gaseous bis(cyclopentadienyl)magnesium (MgCp2), Mg atom (bonded to 10 C), gas phase, single molecule
functional: r2SCAN+rVV10
d(Mg–C): 2.32 Å